First-principles data

## Al0.25Ga0.75N/GaN(0001) with the Al0.25Ga0.75N coherently strained to the substrate, N atom (bonded to 4 Ga at 1.88 to 1.99 Å; 2.7 Å from the defect's centre; 4.3 Å into the GaN from the interface at the Ga face (0001) of GaN) at interstitial H (charge +1; 2.4 Å into the GaN from the interface at the Ga face (0001) of GaN) in a stack
hybrid DFT (HSE06) results
remark: one small model of the interface; the alloy is an ordered stand-in
IAO partial charge on N in the ground state: -0.86 e

## Si3N4 with an overlayer of SiO2, N atom (bonded to 3 Si at 1.72 to 1.74 Å; 2.5 Å from the defect's centre; 3.2 Å into the amorphous Si3N4 from the interface) at an N dangling bond (backed by two Si) with Se in place of the N (charge 0; 5.6 Å into the amorphous Si3N4 from the interface) in a stack
hybrid DFT (HSE06) results
remark: one small model of the interface
IAO partial charge on N in the ground state: -1.17 e

## (001)Si/Si3N4 structure, N atom (bonded to 3 Si at 1.66 to 1.83 Å; 3.4 Å from the defect's centre; 2.5 Å into the amorphous Si3N4 from the interface) at an N vacancy (charge +1; 3.2 Å into the amorphous Si3N4 from the interface) in a stack
hybrid DFT (HSE06) results
remark: one small model of the interface
IAO partial charge on N in the ground state: -1.08 e

## (001)Ge/Al2O3 structure, added N atom (bonded to 3 Ge at 1.89 to 2.01 Å; 1.1 Å into the Ge from the interface) at a Ge dangling bond (backed by three Ge) with N in place of the Ge (charge 0; 1.1 Å into the Ge from the interface) in a stack
hybrid DFT (HSE06) results
remark: one small model of the interface
IAO partial charge on N in the ground state: -0.83 e

## Si0.75Ge0.25(110)/SiO2 heterostructure with the Si0.75Ge0.25 epitaxially strained to Si, added N atom (bonded to 3 Si at 1.81 to 1.82 Å; 1.2 Å into the Si0.75Ge0.25 from the interface) at a Si dangling bond (backed by three Si, a centre of the Pb family) with N in place of the Si (charge 0; 1.2 Å into the Si0.75Ge0.25 from the interface) in a stack
hybrid DFT (HSE06) results
remark: one small model of the interface
IAO partial charge on N in the ground state: -1.01 e

## SiO2/GaN (polar faces), N atom (bonded to 4 Ga at 1.88 to 1.98 Å; 2.8 Å from the defect's centre; 1.4 Å into the GaN from the interface at the Ga face (0001) of GaN) at an O vacancy with added F (charge +1; 1.0 Å into the amorphous SiO2 from the interface at the Ga face (0001) of GaN) in a stack
hybrid DFT (HSE06) results
remark: one small model of the interface
IAO partial charge on N in the ground state: -0.87 e

## Si3N4 on the polar faces of Al0.25Ga0.75N, N atom (bonded to 1 H at 1.03 Å, 2 Si at 1.84 to 2.10 Å and 1 Ga at 2.03 Å; 3.4 Å from the defect's centre; 1.3 Å into the amorphous Si3N4 from the interface at the metal face (0001) of Al0.25Ga0.75N) at a Ga dangling bond (backed by three N) (charge -1; 0.5 Å into the Al0.25Ga0.75N from the interface at the metal face (0001) of Al0.25Ga0.75N) in a stack
hybrid DFT (HSE06) results
remark: one small model of the interface; the defect has rebonded away from its first site
IAO partial charge on N in the ground state: -0.86 e

## GaN(0001) with an overlayer of Al2O3, N atom (bonded to 4 Ga at 1.90 to 2.00 Å; 2.5 Å from the defect's centre; 1.6 Å into the GaN from the interface at the Ga face (0001) of GaN) at interstitial H (charge -1; 0.1 Å into the amorphous Al2O3 from the interface at the Ga face (0001) of GaN) in a stack
hybrid DFT (HSE06) results
remark: one small model of the interface; the glass has partly ordered
IAO partial charge on N in the ground state: -0.88 e

## GaN(0001) with an overlayer of Al2SiO5, N atom (bonded to 1 Si at 1.89 Å and 3 Ga at 1.95 to 1.98 Å; bonded to the added Si; 1.6 Å into the GaN from the interface at the Ga face (0001) of GaN) at a Ga dangling bond (backed by three N) with Si in place of the Ga (charge 0; 0.7 Å into the GaN from the interface at the Ga face (0001) of GaN) in a stack
hybrid DFT (HSE06) results
remark: one small model of the interface
IAO partial charge on N in the ground state: -0.87 e